Ca2PtAu in Amm2 was studied in DFT-PBEsol, where its electronic DOS in a window of about ±0.4 eV centered on the Fermi energy equals 0.379 states/eV per atom. Within OFR2, C2 S3 Se1 Y8 in C2/m, monoclinic is found to have an electronic DOS in a window of about ±0.4 eV centered on the Fermi energy of 0.522 states/eV per atom.